{"compound": "In3AlGaSb5", "space_group": "Cm", "method": "HSE06", "atomic volume [Å3/atom]": 32.6}
{"compound": "Ti3C2", "space_group": "C2/m", "method": "r2SCAN", "DOS within ~0.2 eV of EF [states/eV per atom]": 0.406}
{"compound": "tetragonal HfTiAgCu", "space_group": "P4mm, no. 99", "method": "MS2", "remark": "doubtful: it includes the strain energy of another functional's geometry", "ΔEf [eV per atom]": -0.12}
{"compound": "tetragonal AgCuHgPbSe₄", "space_group": "I-4, no. 82", "method": "BEEF-vdW", "atomic volume [Å3/atom]": 29.1}
{"compound": "tetragonal InAl₂Sb₃", "space_group": "I-4m2, no. 119", "method": "PBEsol", "theoretical bandgap [eV]": 0.78}
{"compound": "Zr4NiGe", "space_group": "I422", "method": "r2SCAN", "ΔEf [eV per atom]": -0.52}
{"compound": "Ga2Te3", "space_group": "I41md", "system": "+1.5% biaxial strain in the (001) plane", "method": "LDA", "theoretical minimum vertical band gap [eV]": 1.072}
{"compound": "rhombohedral SrGa₂P₂", "space_group": "R-3m, no. 166", "method": "CAM-B3LYP", "theoretical minimum vertical band gap [eV]": 3.277}
{"compound": "Sc2AlGaN4", "space_group": "C2/m", "system": "-1.2% biaxial strain in the (001) plane", "method": "PBEsol", "εs": 35.7}
{"compound": "Li3GdAs2", "space_group": "P-3m1", "method": "r2SCAN", "remark": "without LO-TO splitting", "highest optical phonon frequency at Γ [1/cm]": 440}
{"compound": "cubic TaRhCo₄", "space_group": "F-43m, no. 216", "method": "PET-OMat-S (machine-learned potential)", "longitudinal wave speed cL in a polycrystal [km/s]": 5.208, "aggregate shear-wave velocity VS [km/s]": 2.667, "Debye temperature from elastic constants [K]": 384.4}
{"compound": "tetragonal PbSr₃S₄", "space_group": "P4/mmm, no. 123", "method": "r2SCAN", "directionally averaged hole effective mass (harmonic mean) [m_0]": 0.255}